{"compound": "gas-phase reaction AlH2Cl → AlH2 + Cl", "method": "ωB97M(2)//PBE0-D3(BJ)", "remark": "not checked against measurements", "ΔH_298K of reaction [kJ mol⁻¹]": 502.4}
{"compound": "the gas-phase reaction SeH(OEt) → SeH2 + MeCHO", "method": "CCSD(T)//PBE0-D3(BJ)", "remark": "not checked against measurements", "ΔH_298K for the reaction [kJ mol⁻¹]": -44.1}
{"compound": "bimolecular oxidative-addition reaction between Ru(CO)3(g) and N2H4(g) producing Ru(NH2)2(CO)3(g)", "method": "PW6B95-D3(BJ)//ωB97X-D3(BJ)", "remark": "the same calculation in ωB97M-V missed its lab check on transition metals' reaction enthalpies", "298 K reaction enthalpy [kJ mol⁻¹]": -222.4}
{"compound": "the gas-phase abstraction SiH2I2 + CH3 → SiH2I + CH3I", "method": "CCSD(T)//ωB97X-D3(BJ)", "298 K reaction enthalpy [kJ mol⁻¹]": 66.7}
{"compound": "gas-phase reaction CHCCHCO → CHCCH + CO", "method": "r²SCAN+rVV10//PBE0-D3(BJ)", "remark": "not checked against measurements", "ΔH_298K of reaction [kJ mol⁻¹]": 223.6}
{"compound": "gas-phase reaction VEt4 + H2O → VEt3(OH) + C2H6", "method": "ωB97M(2)//PBE0-D3(BJ)", "remark": "not checked against measurements", "ΔH_298K for the reaction [kJ mol⁻¹]": -159.4}
{"compound": "gas-phase reaction GeH4 + H2S → GeH3(SH) + H2", "method": "r²SCAN-D4//PBE0-D3(BJ)", "remark": "not checked against measurements", "ΔH_298K for the reaction [kJ mol⁻¹]": -26.7}
{"compound": "the gas-phase reaction AlH2(OiPr) → AlH3 + Me2CO", "method": "PBE0-D3(BJ)", "remark": "not checked against measurements", "ΔH_298K for the reaction [kJ mol⁻¹]": 187.1, "entropy of reaction, ΔS_rxn (T = 298 K, P = 1 bar) [J/(mol K)]": 152}